Computed values

Within PBEsol, Al6P3As2Sb [P3m1] (remark: doubtful: the gap is so narrow that the bands may be inverted) is found to have a hole effective mass mh* harmonically averaged over directions of 0.278 mₑ.

CoCuAl2 [P4/mmm] (at 5 GPa) was studied in LAK, where its DOS near EF (about ±0.2 eV) equals 0.427 states/eV per atom.